{"compound": "Cu6Mn9O20", "space_group": "P-1, triclinic", "method": "r²SCAN+U", "density [g cm⁻³]": 5.45, "decomposition energy ΔEd (compound minus competing phases) [meV/atom]": 20}
{"compound": "Sr2La2O5", "space_group": "Cmce", "method": "DFT-r2SCAN", "density [g cm⁻³]": 6.17, "decomposition energy ΔEd (compound minus competing phases) [meV/atom]": 60, "cohesive energy [eV per atom]": 6.16}
{"compound": "C54 titanium disilicide", "space_group": "Fddd, orthorhombic", "method": "DFT-PBEsol", "density [g cm⁻³]": 4.18, "decomposition energy ΔEd (compound minus competing phases) [meV/atom]": -102, "total DOS at the Fermi energy [per eV per atom]": 0.37, "experiment": "density = 4.1 g/cm³"}
{"compound": "Mo3S3Br", "space_group": "R-3, rhombohedral", "method": "r²SCAN+rVV10", "density [g cm⁻³]": 5.66, "decomposition energy ΔEd (compound minus competing phases) [meV/atom]": 13, "cohesive energy [eV per atom]": 4.91}
{"compound": "SrCu3Mn4O12", "space_group": "Im-3, cubic", "method": "r²SCAN+U", "density [g cm⁻³]": 6.01, "decomposition energy ΔEd (compound minus competing phases) [meV/atom]": 12}
{"compound": "D023-ZrGa3", "space_group": "I4/mmm", "method": "DFT-r2SCAN", "density [g cm⁻³]": 7.30, "decomposition energy ΔEd (compound minus competing phases) [meV/atom]": -39, "cohesive energy [eV per atom]": 4.07, "total DOS at the Fermi energy [per eV per atom]": 0.21}
{"compound": "LaAgTe2", "space_group": "P3m1, trigonal", "method": "DFT-r2SCAN", "density [g cm⁻³]": 6.05, "decomposition energy ΔEd (compound minus competing phases) [meV/atom]": 44, "cohesive energy [eV per atom]": 4.02}
{"compound": "B3 magnesium selenide", "method": "DFT-r2SCAN", "density [g cm⁻³]": 3.27, "decomposition energy ΔEd (compound minus competing phases) [meV/atom]": 5, "cohesive energy [eV per atom]": 3.59, "experiment": "MgSe (halite type, Fm-3m): density = 4.27 g/cm³; MgSe (phase not stated): cohesive energy = 662 kJ/mol (heats of formation)"}
{"compound": "Sc4AsS4", "space_group": "I4/m, tetragonal", "method": "DFT-r2SCAN", "density [g cm⁻³]": 3.49, "decomposition energy ΔEd (compound minus competing phases) [meV/atom]": 73, "cohesive energy [eV per atom]": 5.43, "total DOS at the Fermi energy [per eV per atom]": 0.28}
{"compound": "CaAgIn4", "space_group": "Cmcm, orthorhombic", "method": "DFT-PBEsol", "density [g cm⁻³]": 6.97, "decomposition energy ΔEd (compound minus competing phases) [meV/atom]": 0, "total DOS at the Fermi energy [per eV per atom]": 0.31}
{"compound": "Na2GeO3 (sodium metagermanate)", "space_group": "Cmc21, orthorhombic", "method": "DFT-r2SCAN", "density [g cm⁻³]": 3.36, "decomposition energy ΔEd (compound minus competing phases) [meV/atom]": -60, "cohesive energy [eV per atom]": 4.37, "experiment": "density = 3.31 g/cm³ (295 K)"}
{"compound": "SiSe", "space_group": "Pmna", "method": "DFT-r2SCAN", "density [g cm⁻³]": 3.19, "decomposition energy ΔEd (compound minus competing phases) [meV/atom]": 62, "cohesive energy [eV per atom]": 3.93}
{"compound": "luzonite-type In0.75Ga0.25As", "space_group": "P-43m, cubic", "method": "r²SCAN+rVV10", "density [g cm⁻³]": 5.56, "decomposition energy ΔEd (compound minus competing phases) [meV/atom]": 15, "cohesive energy [eV per atom]": 3.27}
{"compound": "GeSeS", "space_group": "P21/c, monoclinic", "method": "r²SCAN+D4", "density [g cm⁻³]": 3.83, "decomposition energy ΔEd (compound minus competing phases) [meV/atom]": 16, "experiment": "GeSeS (α): density = 4 g/cm³"}
{"compound": "Sc5SbSe5", "space_group": "C2/m, monoclinic", "method": "DFT-r2SCAN", "density [g cm⁻³]": 4.87, "decomposition energy ΔEd (compound minus competing phases) [meV/atom]": 38, "cohesive energy [eV per atom]": 4.97, "total DOS at the Fermi energy [per eV per atom]": 0.37}
{"compound": "K2Zn3SiAs4", "space_group": "C222, orthorhombic", "method": "DFT-r2SCAN", "density [g cm⁻³]": 4.29, "decomposition energy ΔEd (compound minus competing phases) [meV/atom]": 30, "cohesive energy [eV per atom]": 2.67}
{"compound": "Ca7SiN6", "space_group": "Pbcn, orthorhombic", "method": "DFT-r2SCAN", "density [g cm⁻³]": 3.07, "decomposition energy ΔEd (compound minus competing phases) [meV/atom]": -12, "cohesive energy [eV per atom]": 4.59}
{"compound": "TiIrBe2", "space_group": "Fm-3m, cubic", "method": "DFT-r2SCAN", "density [g cm⁻³]": 9.47, "decomposition energy ΔEd (compound minus competing phases) [meV/atom]": 135, "cohesive energy [eV per atom]": 5.45, "total DOS at the Fermi energy [per eV per atom]": 0.30}
{"compound": "Sr3ZnON2", "space_group": "P4/mmm", "method": "DFT-r2SCAN", "density [g cm⁻³]": 4.80, "decomposition energy ΔEd (compound minus competing phases) [meV/atom]": 10, "cohesive energy [eV per atom]": 4.10}
{"compound": "CeSn3", "space_group": "Pm-3m, cubic", "method": "DFT-r2SCAN", "density [g cm⁻³]": 7.75, "decomposition energy ΔEd (compound minus competing phases) [meV/atom]": -7, "cohesive energy [eV per atom]": 3.97, "total DOS at the Fermi energy [per eV per atom]": 0.76}
{"compound": "cubic antiperovskite Sr3BiN", "method": "r²SCAN+rVV10", "density [g cm⁻³]": 5.73, "decomposition energy ΔEd (compound minus competing phases) [meV/atom]": -175, "cohesive energy [eV per atom]": 3.73}
{"compound": "HfTa3C4", "space_group": "Pm-3m, cubic", "method": "DFT-r2SCAN", "density [g cm⁻³]": 14.02, "decomposition energy ΔEd (compound minus competing phases) [meV/atom]": 11, "cohesive energy [eV per atom]": 8.39, "total DOS at the Fermi energy [per eV per atom]": 0.27}
{"compound": "Pt2InBi", "space_group": "P-6m2", "method": "DFT-r2SCAN", "density [g cm⁻³]": 13.75, "decomposition energy ΔEd (compound minus competing phases) [meV/atom]": 10, "cohesive energy [eV per atom]": 4.47, "total DOS at the Fermi energy [per eV per atom]": 0.40}
{"compound": "ordered Ta0.5Nb0.5O2", "space_group": "I41, tetragonal", "method": "DFT-r2SCAN", "density [g cm⁻³]": 8.00, "decomposition energy ΔEd (compound minus competing phases) [meV/atom]": 47, "cohesive energy [eV per atom]": 7.13}
{"compound": "CaCu2Sn2", "space_group": "C2/m", "method": "r²SCAN+rVV10", "density [g cm⁻³]": 6.45, "decomposition energy ΔEd (compound minus competing phases) [meV/atom]": -16, "cohesive energy [eV per atom]": 3.84, "total DOS at the Fermi energy [per eV per atom]": 0.34}
{"compound": "ZnSnSbAs", "space_group": "Cc, monoclinic", "method": "DFT-r2SCAN", "density [g cm⁻³]": 5.59, "decomposition energy ΔEd (compound minus competing phases) [meV/atom]": 13, "cohesive energy [eV per atom]": 2.71}
{"compound": "Ca3PbS4", "space_group": "Pmmm, orthorhombic", "method": "r²SCAN+rVV10", "density [g cm⁻³]": 3.97, "decomposition energy ΔEd (compound minus competing phases) [meV/atom]": 18, "cohesive energy [eV per atom]": 4.76}
{"compound": "CeCoGe2", "space_group": "Cmcm, orthorhombic", "method": "DFT-r2SCAN", "density [g cm⁻³]": 7.72, "decomposition energy ΔEd (compound minus competing phases) [meV/atom]": -18, "cohesive energy [eV per atom]": 4.75, "total DOS at the Fermi energy [per eV per atom]": 0.83}
{"compound": "HfMn2Ga5", "space_group": "I4/mmm, tetragonal", "method": "DFT-r2SCAN", "density [g cm⁻³]": 8.66, "decomposition energy ΔEd (compound minus competing phases) [meV/atom]": 7, "cohesive energy [eV per atom]": 3.69, "total DOS at the Fermi energy [per eV per atom]": 0.32}
{"compound": "chalcopyrite magnesium silicon arsenide", "method": "DFT-r2SCAN", "density [g cm⁻³]": 3.59, "decomposition energy ΔEd (compound minus competing phases) [meV/atom]": -21, "cohesive energy [eV per atom]": 3.45}
{"compound": "Fe2IrGa", "space_group": "F-43m, cubic", "method": "DFT-r2SCAN", "density [g cm⁻³]": 11.97, "decomposition energy ΔEd (compound minus competing phases) [meV/atom]": 22, "cohesive energy [eV per atom]": 5.08, "total DOS at the Fermi energy [per eV per atom]": 0.63}
{"compound": "Ag2GaBSe4", "space_group": "I-4, tetragonal", "method": "r²SCAN+rVV10", "density [g cm⁻³]": 5.88, "decomposition energy ΔEd (compound minus competing phases) [meV/atom]": 24, "cohesive energy [eV per atom]": 3.63}